Computed values

amorphous SiO2 with 4.1 OH/nm², reaction O-H* + EtI → O-C2H5* + HI (EtI = iodoethane), 1.45 nm² cell, gas at 10 Pa
functional: transition-state theory on HSE06-D3(BJ)//r²SCAN+rVV10
remark: not checked against measurements; one patch of a glass that a learned potential made; the slab has a lower form
Arrhenius activation energy of desorption of the gaseous product (250 °C): 0.53 eV
log10 of the rate constant of desorption of the gaseous product in s⁻¹ (250 °C): 10.2